{"compound": "Al2SeS", "system": "sheet, +3% biaxial strain in its plane", "method": "r2SCAN+D4", "calculated smallest direct gap [eV]": 2.365}
{"compound": "Ag3LiCl2Br2", "space_group": "No. 99", "system": "-1% strain applied along the [100] axis", "method": "DFT (PBE)", "calculated smallest direct gap [eV]": 2.411}
{"compound": "cubic rubidium hexabromostannate(IV)", "system": "lattice parameters set to K2SnBr6 values", "method": "HSE06@PBE", "calculated smallest direct gap [eV]": 2.130}
{"compound": "ordered In0.75Ga0.25Se0.75S0.25", "space_group": "No. 156", "system": "+2.4% equibiaxial strain in (0001), other strain components zero", "method": "r2SCAN+rVV10", "calculated smallest direct gap [eV]": 0.523}
{"compound": "ordered In2S1.5Se1.5", "space_group": "No. 10", "method": "PBE+D3(BJ)", "remark": "doubtful: the gap is so narrow that the bands may be crossed or inverted", "calculated smallest direct gap [eV]": 0.360}
{"compound": "B1 silver monobromide", "system": "+1% biaxial strain parallel to (111)", "measured": "unstrained AgBr (phase not stated): smallest direct gap = 4.44 eV (4.2 K, exciton peak plus binding energy, optical absorption)", "method": "GW (G0W0 from LDA)", "calculated smallest direct gap [eV]": 3.819}
{"compound": "Ge2N2O", "space_group": "C2/m", "method": "DFT (PBE)", "calculated smallest direct gap [eV]": 0.770}
{"compound": "AlLiNa2H6", "space_group": "No. 225", "system": "+1% strain applied along the [110] axis", "method": "r2SCAN meta-GGA", "calculated smallest direct gap [eV]": 3.482}
{"compound": "WSSe", "system": "ultrathin sheet", "method": "HSE06@PBE", "calculated smallest direct gap [eV]": 2.121}
{"compound": "ordered PbHf0.5Zr0.5O3", "space_group": "No. 123", "method": "DFT (PBEsol)", "calculated smallest direct gap [eV]": 2.356}
{"compound": "BaSrOSe", "space_group": "P4/mmm", "system": "at 6 GPa", "method": "MS2", "calculated smallest direct gap [eV]": 1.823}
{"compound": "LiBeBi", "space_group": "P4/nmm", "method": "HSE06@PBE", "calculated smallest direct gap [eV]": 0.946}